orthorhombic TaW in Cmmm, no. 65, (0 1 0)-oriented surface, thickness t = 9.3 Å | DFT (PBE) | density of states within about 0.2 eV of the Fermi level 0.808 states/eV per atom
hexagonal Ag<sub>3</sub>In in P-6m2, no. 187 | revPBE (remark: doubtful) | density of states within about 0.2 eV of the Fermi level 0.332 states/eV per atom | mean Fermi velocity 9.634 10⁵ m/s
cubic neodymium hexaboride (NdB<sub>6</sub>) in Pm-3m, no. 221, (1 1 0)-oriented surface, thickness t = 5.8 Å | DFT (PBEsol) (remark: doubtful) | density of states within about 0.2 eV of the Fermi level 0.823 states/eV per atom
vanadium(IV) oxide(R), (0 0 1)-oriented surface, thickness t = 5.6 Å | DFT (PBEsol) | density of states within about 0.2 eV of the Fermi level 0.490 states/eV per atom | spin polarisation near the Fermi level 94.93 % | largest spin moment on one atom 1.087 μB
tetragonal FeRu in P4/mmm, no. 123, (1 1 0)-oriented surface, thickness t = 5.4 Å | DFT (PBE) (remark: doubtful) | density of states within about 0.2 eV of the Fermi level 2.111 states/eV per atom
trigonal GaAl<sub>3</sub>N<sub>3</sub>P in P3m1, no. 156 | revPBE | density of states within about 0.2 eV of the Fermi level 0.055 states/eV per atom
orthorhombic copper(II) telluride, freestanding sheet, 2-layer-thick film | r²SCAN+D3(BJ) | density of states within about 0.2 eV of the Fermi level 0.354 states/eV per atom
rhombohedral GeSi<sub>5</sub>C<sub>2</sub> in R3m, no. 160, (11-20)-oriented surface, thickness t = 4.9 Å | DFT (PBEsol) | density of states within about 0.2 eV of the Fermi level 0.279 states/eV per atom
titanium disilicide (TiSi<sub>2</sub>), (001) thin film, approximately 7 Å thick, with Mo on the outermost Si sites | PBE+rVV10L | density of states within about 0.2 eV of the Fermi level 0.743 states/eV per atom
monoclinic HfTiS<sub>2</sub>Se<sub>2</sub> in Cm, no. 8, freestanding sheet, 1-layer-thick film | LDA (VWN) (remark: doubtful) | density of states within about 0.2 eV of the Fermi level 0.113 states/eV per atom
orthorhombic TaMn in Cmmm, no. 65 | r2SCAN meta-GGA | density of states within about 0.2 eV of the Fermi level 1.124 states/eV per atom | mean Fermi velocity 4.160 10⁵ m/s | spin polarisation near the Fermi level -8.32 % | largest spin moment on one atom 2.462 μB
tetragonal LaNiBN in P4/nmm, no. 129, (1 0 0)-oriented surface, thickness t = 7.5 Å | r2SCAN meta-GGA | density of states within about 0.2 eV of the Fermi level 0.474 states/eV per atom